Formula & Symmetry & Case & Method & Result \\
\hline
Rh2NiInC & P4/mmm & neutral Ni vacancy, 30-atom cell & r2SCAN & average outward displacement of the defect's nearest neighbors 0.080 Å \\
tetragonal La2Ir4GaAs3 & No. 115 & neutral Ir on the La site (Ir_La), 30-atom cell, from the pure elements & PET-MAD-S 1.6 (machine-learned potential) & energy of formation 5.3 eV \\
MoVSe2Te2 & P3m1 & Sc substituting for V, 1 in 4 & r2SCAN & density of states N(E) averaged over approximately E_F ± 0.4 eV 0.351 states/eV per atom; electron spin polarization in an energy window around E_F 30.43 %; net spin magnetisation per cell 4.223 μB; largest atomic spin magnetic moment 1.458 μB \\
alpha-AgVO3 & No. 15 & - & HSE06 & calculated bandgap 3.1 eV \\